LiY2AuO2Te2 (P-4m2), +1.6% uniaxial strain along [100] by DFT (PBEsol) -> softest optical mode frequency at q = 0 (negative if unstable) 36.41 1/cm
Ti6Co4CuAg (I4/mmm) by MACE-MPA-0 (machine-learned potential) -> compression modulus 137 GPa